Task: estimate the DFT (LDA) result for Ge substituting for Si (next to 2 Si, 3 Ti and 4 Zr) in ZrTiSi2 [Pmn21] (1 in 16) (remark: doubtful: it includes the strain energy of another functional's geometry).
Answer: energy of substitution 0.34 eV

Q: What does MACE-MPA-0 (machine-learned potential) give for W replacing Nb in L21 NbFe2Al (1 in 8)?
A: The energy of substitution is 0.80 eV.

Task: estimate the MACE-MPA-0 (machine-learned potential) result for Hg replacing Ga in PtGa intermetallic [P213] (1 in 16).
Answer: energy of substitution 1.70 eV

Q: What does PET-OMat-S (machine-learned potential) give for P substituting for Se in MoSeTe [P-3m1] (1 in 8) (remark: doubtful: it includes the strain energy of another functional's geometry)?
A: The energy of substitution is 1.01 eV.

Task: estimate the MACE-MPA-0 (machine-learned potential) result for Y replacing Sc (site 2 of 2) in scandium aluminum nitride (Sc3Al2N5) [C2/m] (1 in 9).
Answer: energy of substitution 1.24 eV

Q: What does PBE+D3(BJ) give for Sn replacing Ga in copper indium gallium oxide (Cu2InGaO4) [P-3m1] (1 in 4) (remark: doubtful: it includes the strain energy of another functional's geometry)?
A: The energy of substitution is 1.52 eV.

Task: estimate the SevenNet-0 (machine-learned potential) result for N replacing O (next to 2 Hf) in hafnium zirconium oxide (HfZrO4) [P-4m2] (1 in 16).
Answer: energy of substitution 5.12 eV

Q: What does PBE+D3(BJ) give for As replacing Se (site 1 of 3) in NbWSSe3 [P3m1] (1 in 12)?
A: The energy of substitution is 1.67 eV.

Task: estimate the PET-MAD-S 1.6 (machine-learned potential) result for Cl replacing S (3-fold site) in Mo6SnS8 Chevrel phase (1 in 16).
Answer: energy of substitution -0.43 eV

Task: estimate the PBE+D3(BJ) result for Si substituting for As in KNa2AsO4 [I-42m] (1 in 4) (remark: doubtful: it includes the strain energy of another functional's geometry).
Answer: energy of substitution -2.54 eV

Task: estimate the DFT-r2SCAN result for In replacing Sn (site 1 of 2) in a sheet of tantalum tin selenide (TaSn3Se8) (1 in 6).
Answer: energy of substitution -0.51 eV

Q: What does DFT-r2SCAN give for vanadium replacing Ti in TiAu2 intermetallic [I4/mmm] (1 in 9) (remark: doubtful: it includes the strain energy of another functional's geometry)?
A: The energy of substitution is 1.03 eV.

Q: What does DFT-PBEsol give for Te replacing I in Cs2FI [P4/mbm] (1 in 8)?
A: The energy of substitution is 2.40 eV.

Q: What does DFT-PBEsol give for Si substituting for P in zinc-blende GaP [F-43m] (1 in 16)?
A: The energy of substitution is 1.68 eV.

Q: What does DFT-PBEsol give for Cl replacing O (4-fold site) in Na4SeSO8 [F222] (1 in 16)?
A: The energy of substitution is 1.59 eV.

Task: estimate the WC result for Sb substituting for S (site 1 of 2) in Mg2Hg2SeS3 [Fmm2] (1 in 12) (remark: doubtful: it includes the strain energy of another functional's geometry).
Answer: energy of substitution 2.81 eV

Q: What does DFT-PBE give for Pb replacing In in 2H-AgInO2 (1 in 8)?
A: The energy of substitution is 1.81 eV.

Q: What does PBE+D3 give for Zn replacing In in InGaAsBi [R3m] (1 in 7) (remark: doubtful: it includes the strain energy of another functional's geometry)?
A: The energy of substitution is 0.29 eV.

Q: What does DFT-PBE give for Ga substituting for In in LuAu2In [Fm-3m] (1 in 8) (remark: doubtful)?
A: The energy of substitution is 0.16 eV.

Task: estimate the DFT-PBE result for As replacing Ge in Pd4GeSi3 [R3] (1 in 4).
Answer: energy of substitution 0.34 eV

Task: estimate the DFT-r2SCAN result for La replacing Zr in hafnium zirconium titanium oxide (Hf2ZrTiO8) [I-42m] (1 in 4) (remark: doubtful: it includes the strain energy of another functional's geometry).
Answer: energy of substitution 3.31 eV

Task: estimate the DFT-PBE result for Li replacing Ni (site 2 of 3) in Ni3CuAl4 intermetallic [P4/mmm] (1 in 12) (remark: doubtful: it includes the strain energy of another functional's geometry).
Answer: energy of substitution 1.07 eV

Task: estimate the DFT-PBEsol result for Cu replacing Pt in zirconium platinum silicide (ZrPtSi2) [Pmn21] (1 in 8).
Answer: energy of substitution 1.49 eV

Task: estimate the PET-OMAD-S (machine-learned potential) result for Hf substituting for Y (site 1 of 2) in Y2Sc2AlN5 [R3m] (1 in 6).
Answer: energy of substitution -1.11 eV

Task: estimate the DFT-PBEsol result for Se replacing As (site 1 of 4) in In5PAs4 [Cm] (1 in 12) (remark: doubtful).
Answer: energy of substitution -0.19 eV

Q: What does MACE-MPA-0 (machine-learned potential) give for Se replacing N in scandium aluminum nitride (ScAlN2) [R-3m] (1 in 14)?
A: The energy of substitution is 3.54 eV.

Task: estimate the rev-vdW-DF2 result for Hf substituting for W in W [Im-3m] (1 in 32) (remark: doubtful: it includes the strain energy of another functional's geometry).
Answer: energy of substitution -0.18 eV

Q: What does PET-OMat-S (machine-learned potential) give for Ce replacing In in indium scandium oxide (InScO3) [R3c] (1 in 8)?
A: The energy of substitution is -4.69 eV.

Q: What does r2SCAN+D3(BJ) give for Si replacing Ga in CuPt-ordered InGaAs2 [R3m] (1 in 7)?
A: The energy of substitution is 1.63 eV.

Task: estimate the DFT-PBE result for Ge replacing Al in indium aluminum antimonide (In2AlSb3) [I-4m2] (1 in 5) (remark: doubtful).
Answer: energy of substitution 0.76 eV

Task: estimate the DFT-PBEsol result for Ga replacing Zn (site 2 of 4) in Mg2Zn4S3Se3 [P3m1] (1 in 12).
Answer: energy of substitution 1.27 eV

Q: What does rev-vdW-DF2 give for Si replacing Ga in A15 Nb3Ga (1 in 8) (remark: doubtful: it includes the strain energy of another functional's geometry)?
A: The energy of substitution is -0.57 eV.